{"formula": "dissociative (e,2e) reaction of gas-phase SeO2F2 leading to atomic F and rearranged SeO2F⁺", "xc": "ωB97M-V//ωB97X-D3(BJ)", "remark": "not checked against measurements", "thermochemical threshold at 0 K [eV]": 14.01}
{"formula": "planar-constrained hexagonal h-GaN with 8.33% of the cations replaced by Gd", "case": "epitaxially strained to the (0001) plane of the wurtzite phase at +1% biaxial strain, single Ga44Gd4N48 SQS", "xc": "r2SCAN+rVV10", "ECN of Ga": 3.1, "d_mean(Ga), bond length [Å]": 1.876, "ECN of Gd": 4.3, "d_mean(Gd), bond length [Å]": 2.215, "ECN of N": 3.0, "d_mean(N), bond length [Å]": 1.879}
{"formula": "wurtzite AlN co-doped with Zn (25% of cation sites) and Ge (25% of cation sites)", "case": "zero stress, single Al24Zn12Ge12N48 SQS, monodomain state", "xc": "PBEsol", "remark": "not checked against measurements", "piezoelectric coefficient e33 [C m⁻²]": 0.98, "piezoelectric coefficient e31 [C m⁻²]": -0.48, "piezoelectric coefficient e15 [C m⁻²]": -0.33, "e31,eff of a substrate-clamped thin film [C m⁻²]": -0.74}
{"formula": "an isolated pair of neutral H and Pd atoms", "case": "lowest electronic state found, head-on collision, by centre-of-mass energy", "xc": "scalar-relativistic MP2", "remark": "not checked against measurements", "closest-approach distance at 1 eV [Å]": 1.085, "closest-approach distance at 3 eV [Å]": 1.013, "closest-approach distance at 10 eV [Å]": 0.872, "closest-approach distance at 30 eV [Å]": 0.702, "closest-approach distance at 100 eV [Å]": 0.508, "closest-approach distance at 300 eV [Å]": 0.3448}
{"formula": "O2 adsorbed on Ru(0001), with a full layer of H in fcc hollows", "case": "coverage 0.99 per nm², intact", "xc": "r2SCAN+rVV10", "remark": "at best metastable, as a reacted form is lower in r2SCAN+rVV10; a bond of the surface opens", "shortest O_ads–Ru_surf bond distance [Å]": 2.02, "largest change in O-O bond length on adsorption [Å]": 0.193}
{"formula": "gaseous SiH2Me2⁺", "case": "doublet, cation of: dimethylsilane", "xc": "ωB97X-D3(BJ)", "centre-to-ligand Si–H distance [Å]": 1.473, "min. Si-C distance (centre to ligand) [Å]": 1.831, "longest Si(center)–C(ligand) distance [Å]": 2.243, "θ(C–Si–C) [deg]": 103, "narrowest C–Si–H angle [deg]": 96, "largest ∠C–Si–H [deg]": 119}
{"formula": "C(0001) (graphite)", "case": "one impact of a neutral 5 eV Ar atom, θi = 60° from the normal, impact parameters b1 = 1.80 Å and b2 = 0.95 Å (both top-layer C), Ts = 0 K", "xc": "r2SCAN molecular dynamics", "remark": "the total energy wasn't well conserved; one trajectory, not a mean", "largest kinetic energy acquired by a recoiling C atom of the target [eV]": 0.21}
{"formula": "wurtzite GaN", "sg": "P63mc", "case": "Ga on N's site, net spin 1 μB at charge -1 and 0 μB at charge -2", "xc": "HSE06 + one-dimensional multiphonon theory", "remark": "the carrier changes its orbital on the way; other routes probably dominate; such values missed their lab check badly, and real capture can be far faster", "direct MPE electron capture cross section at 300 K (initial charge -1) [cm²]": 9.6e-21, "direct MPE electron capture cross section at 150 K (initial charge -1) [cm²]": 5.3e-22, "direct MPE electron capture cross section at 450 K (initial charge -1) [cm²]": 3.4e-20, "direct multiphonon rate coefficient for electron capture at T = 300 K into the defect with initial charge q = -1 [cm³/s]": 2.5e-13, "Ea of the electron capture cross section around 300 K, defect initially in charge state -1 [eV]": 0.09}
{"formula": "an N vacancy near the interface of SiO2 on the polar faces of GaN", "case": "1.3 Å into the GaN from interface 1, the Ga face, (0001), of GaN against SiO2", "xc": "HSE06", "remark": "one site in one model; one charge is only metastable; this method missed its lab check", "Et − Ev (-2/-3), GaN [eV]": 4.22}
{"formula": "the reactant complex of the gas-phase reaction Mo(CO)5 + Si(OH)(OSiH3)3 → MoH(OSi(OSiH3)3)(CO)5", "case": "singlet; second reactant: a molecular model of a lone silanol; surface modeled: silica", "xc": "ωB97X-D3(BJ)", "d(H–O) for the bond broken by the reaction [Å]": 0.96, "MBO of the H–O bond that breaks in the reaction": 0.91, "r(Mo–H) for the bond made in the reaction [Å]": 2.91, "molybdenum-hydrogen bond order from Mayer analysis for the bond that the reaction forms": 0.00, "r(Mo–O) for the bond made in the reaction [Å]": 2.33, "molybdenum-oxygen bond order from Mayer analysis for the bond that the reaction forms": 0.16}
{"formula": "H segregant at the coincidence interface between Ir(111) and β-Si3N4(0001)", "case": "1.60 nm² of interface per solute atom, surface cell ratio 25:3, relative rotation 30°, residual Si3N4 strain 3.2% / 3.2%", "xc": "PBEsol", "remark": "not checked against measurements; an idealized interface, with no sites tried inside the Si3N4", "solute binding energy at the most stable site relative to an interstitial site in bulk Ir, negative if bound [eV]": -1.32}
{"formula": "decomposition of surface-bound CCCC to 2 surface-bound C2 fragments on aluminum/nickel-terminated NiAl(110)", "xc": "rev-vdW-DF2", "remark": "not checked against measurements", "surface reaction energy ΔE, each adsorbate in its own cell [eV]": -0.64}